First-principles data

When CsTe2O6 in Fd-3m, #227 is calculated with DFT-r2SCAN, the mean Bader charge (Cs) is 0.91 e, the mean Bader charge (Te) is 3.22 e and the mean Bader charge (O) is -1.23 e.
When CoNiGa2 in P4/mmm is calculated with DFT-r2SCAN, the plasma frequency is 6.19 eV, the rms Fermi velocity is 7.03 ×10⁵ m/s, the resistivity times mean free path is 9.46 ×10⁻¹⁶ Ω m², the lowest plasma frequency is 5.62 eV, the highest plasma frequency is 6.45 eV and the resistivity times mean free path along best axis is 8.64 ×10⁻¹⁶ Ω m².
We ran r2SCAN+rVV10 on Ti3SbTe3 in P63/m and found that its shear modulus is 29.7 GPa, its Young's modulus is 73.4 GPa, its Poisson ratio is 0.24, its density is 5.78 g/cm³, its hydrostatic bulk modulus is 46.1 GPa and its universal anisotropy index is 0.63.
We ran DFT-r2SCAN on Mg2FeRh3 in P4/mmm, #123 and found that its field gradient Vzz (Mg) is -0.03 ×10²¹ V/m², its field gradient Vzz (Fe) is -0.45 ×10²¹ V/m² and its field gradient's asymmetry (Fe) is 0.00.
When ZrIr in Cmcm, #63 is calculated with DFT-r2SCAN, the plasma frequency is 4.60 eV, the rms Fermi velocity is 4.76 ×10⁵ m/s, the resistivity times mean free path is 11.7 ×10⁻¹⁶ Ω m², the lowest plasma frequency is 3.36 eV, the highest plasma frequency is 5.61 eV and the resistivity times mean free path along best axis is 8.34 ×10⁻¹⁶ Ω m².
We ran DFT-r2SCAN on U2ZrS5 in Pnma, #62 and found that its states at the Fermi level is 0.087 per eV per atom.
We ran r2SCAN+rVV10 on BaMnSb2 in I4/mmm, #139 and found that its net magnetic moment is 0.00 μB per atom.
When Dy4Ni13C4 in Cmmm, #65 is calculated with DFT-r2SCAN, the reflectance (450 nm) is 49 %, the reflectance (550 nm) is 51 %, the reflectance (633 nm) is 55 % and the reflectance (650 nm) is 54 %.